Computed values

* Ca2ZrTiGe2O10 [P-1, No. 2]: DD-r2SCANH with spin-orbit coupling energy by which the lowest direct gap exceeds the band gap with the DD-r2SCANH functional 0.12 eV